{"compound": "Mg2HfO4", "space_group": "C2/m", "method": "r2SCAN+D3(BJ)", "calculated bandgap energy [eV]": 4.4}
{"compound": "NbNiSn", "space_group": "P63/mmc", "method": "PBEsol", "DOS within ~0.2 eV of EF [states/eV per atom]": 0.835, "isotropic shear modulus μ (Hill approximation) [GPa]": 64.85, "E_VRH [GPa]": 173.1, "stiffness matrix element C11 [GPa]": 259.6, "stiffness matrix element C12 [GPa]": 163.5, "stiffness matrix element C13 [GPa]": 119.1}
{"compound": "CaAuGe", "space_group": "P63/mmc", "system": "on the lattice of CaPtGe", "method": "GAM", "remark": "doubtful: it relaxed to a cell whose proportions differ from the given one's by over 8%", "DOS within ~0.2 eV of EF [states/eV per atom]": 0.548}
{"compound": "VRu2Zn", "space_group": "P4/mmm", "system": "-0.5% uniaxial strain along [110]", "method": "vdW-DF-cx", "atomic volume [A^3/atom]": 13}